DFT results

Task: estimate the RPA@r2SCAN result for Be4Se3O (space group P-43m).
Answer: energy of mixing from BeSe and BeO in the F-43m structure 279.4 meV/atom